| Crystal | Symmetry | Case | Method | Remark | Result |
|---|---|---|---|---|---|
| LaPd2Ga | P63/mmc | - | PBEsol | - | near-Fermi-level density of states (DOS, window half-width ≈ 0.2 eV) 0.515 states/eV per atom; Hill shear modulus 34.33 GPa; VRH-averaged elastic modulus E 92.16 GPa; second-order elastic constant C11 165.9 GPa; second-order elastic constant C12 90.78 GPa; second-order elastic constant C13 66.52 GPa |
| titanium molybdenum gallium carbide TiMo3Ga2C2 | P3m1, No. 156 | (11-20) surface, t_film = 7.6 Å | PBEsol | - | near-Fermi-level density of states (DOS, window half-width ≈ 0.2 eV) 0.670 states/eV per atom |
| TaWS3Se | Cm, No. 8 | - | HSE06+D3(BJ) | - | near-Fermi-level density of states (DOS, window half-width ≈ 0.2 eV) 0.331 states/eV per atom |
| (11-20)-oriented intermetallic Co3Ni2Ag surface | P-6m2, No. 187 | t_film = 3.8 Å | HSE06 | doubtful: the cells may be in different spin or electronic states, so their differences needn't come from the stated change | near-Fermi-level density of states (DOS, window half-width ≈ 0.2 eV) 0.273 states/eV per atom; spin polarization near E_F -0.08 %; largest single-site spin moment (m_max) 2.149 μ_B |
| intermetallic TiNbPdZn | P4mm, No. 99 | - | HISS+SOC | - | near-Fermi-level density of states (DOS, window half-width ≈ 0.2 eV) 0.545 states/eV per atom; average Fermi velocity 2.964 10⁵ m/s |
| NpAsTe | P4/nmm | (100) surface, 8.1 Å film | r2SCAN | doubtful: the cell isn't fully relaxed | near-Fermi-level density of states (DOS, window half-width ≈ 0.2 eV) 0.416 states/eV per atom; spin polarization near E_F 84.85 %; largest single-site spin moment (m_max) 3.697 μ_B |
| ruthenium copper oxide RuCuO4 | - | slab model of the (010) surface, approximately 9 Å in thickness, {100}-oriented in the parent tetragonal frame, sulfur in place of the outermost oxygen | r2SCAN | - | near-Fermi-level density of states (DOS, window half-width ≈ 0.2 eV) 0.481 states/eV per atom |
| intermetallic BaMgGa3 | - | slab model of the (100) surface, film thickness ~14 Å | HISS | - | near-Fermi-level density of states (DOS, window half-width ≈ 0.2 eV) 0.368 states/eV per atom |
| intermetallic BaSr | I4_1/amd, No. 141 | - | HSE06 | - | near-Fermi-level density of states (DOS, window half-width ≈ 0.2 eV) 0.880 states/eV per atom |
| (110)-oriented intermetallic Rh5Cu surface | C2/m, No. 12 | t_film = 10.2 Å | BEEF-vdW | - | near-Fermi-level density of states (DOS, window half-width ≈ 0.2 eV) 1.746 states/eV per atom |
| tin sulfide Sn4S5 | I4/m, No. 87 | - | LDA | - | near-Fermi-level density of states (DOS, window half-width ≈ 0.2 eV) 0.415 states/eV per atom |
| (110)-oriented intermetallic Mg2Sc2Cu surface | I4/mmm, No. 139 | t_film = 6.9 Å | PBEsol | - | near-Fermi-level density of states (DOS, window half-width ≈ 0.2 eV) 1.097 states/eV per atom |